r²SCAN gives Ni2SiAs (Pbca, no. 61) a plasma energy of 3.08 eV, an rms band velocity at the Fermi level of 3.66 ×10⁵ m/s, an electrical resistivity times electron MFP of 20.7 ×10⁻¹⁶ Ω m², a minimum unscreened plasma frequency of 2.32 eV, a maximum Drude plasma frequency of 3.51 eV and a product of resistivity and electron mean free path along the most favourable axis of 16.1 ×10⁻¹⁶ Ω m².